DFT results

r²SCAN predicts that Na2La2Ti3O10 (I4/mmm) has a formation energy of -3.3 eV/atom.

PBE gives SrRh₂Ge₂ (No. 139) a formation energy of -0.8 eV/atom.

r²SCAN gives KBaBN₂ (No. 63) a formation energy of -1.0 eV/atom.

r²SCAN+rVV10 gives PbTi₂SnO₆ (No. 2) a formation energy of -2.6 eV/atom.

optB86b-vdW predicts that GaAlSeS2 (P-3m1) has a formation energy of -0.9 eV/atom.

r²SCAN gives LiBaPd (P4/nmm) a formation energy of -0.4 eV/atom.

r²SCAN gives ScNiGa₅ (No. 123) a formation energy of -0.5 eV/atom.

r²SCAN gives MnP-type molybdenum monoarsenide a formation energy of -0.3 eV/atom.

r²SCAN predicts that BiGa₂Al(BO₃)₄ (No. 5) has a formation energy of -2.4 eV/atom.

r²SCAN gives NbNiSi (No. 62) a formation energy of -0.8 eV/atom.

r²SCAN+rVV10 predicts that KRu2As2 (I4/mmm) has a formation energy of -0.5 eV/atom.

r²SCAN+rVV10 predicts that Li₂BaSrSb₂ (No. 31) has a formation energy of -1.1 eV/atom.

r²SCAN+rVV10 predicts that GeAs (I4mm) has a formation energy of 0.1 eV/atom.

r²SCAN predicts that face-centered cubic strontium (spin-restricted) has a formation energy of 0.0 eV/atom.

r²SCAN+rVV10 gives Hf₂HgC (No. 194) a formation energy of -0.7 eV/atom.

HSE06+D3 predicts that cadmium thiogallate (CdGa₂S₄) (No. 115) has a formation energy of -0.7 eV/atom.